Calculated properties

otherwise adsorbate-free Ge(001)-(2×1), reaction CH3* + H* → CH4(g) (recombinative desorption) at neighbouring atoms of two dimers in one row (Ge-CH3 and Sn-H), surface cell area 2.56 nm² by HSE06-D3(BJ)//r2SCAN+rVV10 (remark: r2SCAN+rVV10 missed its lab check on barriers) -> activation barrier 2.56 eV, reverse barrier from the adsorbed products 2.26 eV
bare Ru(0001), band of the antisymmetric C-H stretch of CH3 bonded to three Ru (2 modes per cell) at the reacting site after the step NMe2* → NMe* + CH3* (earlier: NMe2 is adsorbed alone), 1.0 nm² cell by r2SCAN+rVV10 (remark: such values missed their lab check in r2SCAN+rVV10; the product may have lower forms) -> harmonic wavenumber of the lowest mode in the band 2836 1/cm, highest harmonic frequency in the band 2851 1/cm
bare Cu(110) surface, ordered monolayer of the amine C6H7N (R-NH2 → RNH2*, R = phenyl) by rev-vdW-DF2 (remark: not checked against measurements; a thicker slab binds a little more weakly; a small difference, which magnifies errors) -> incremental reaction energy per added molecule (3.19 → 3.72 nm⁻², negative if exothermic) -0.9 eV, incremental reaction energy per added molecule (3.72 → 4.46 nm⁻², negative if exothermic) -0.6 eV
S-doped InAlP₂ (P4̅m2), 3.12% S_P, 6.8×10²⁰ cm⁻³, ordered alloy supercell, periodic charge-neutral doping, pristine r2SCAN lattice constants by r²SCAN (remark: the same calculation in HSE06 missed its lab check) -> relative change in optical effective mass due to spin-orbit coupling for the undoped host with rigid bands at the same electron density 1 %